Simulation summary

DFT (PBEsol) gives W4VN5 (space group P-6m2) (remark: without LO-TO splitting) a highest Γ-point phonon frequency of 595 cm^-1.
PBEsol+DMFT predicts that layered MoLiO2 (space group R-3m, rhombohedral) (at a pressure of 6 GPa) has a maximum PM-phase persistent d-shell moment of 0.106 μB, a maximum instantaneous local moment of a d shell of 1.617 μB and a quasiparticle mass renormalization of 1.149.
r2SCAN+D3(BJ) predicts that rhombohedral BiK2CsF6 (space group R3, rhombohedral) (at a pressure of 1.5 GPa) has a calculated band gap of 5.30 eV.
mBJ gives rhombohedral ZnBe3S2Se2 (space group R3m, rhombohedral) a calculated band gap of 2.75 eV.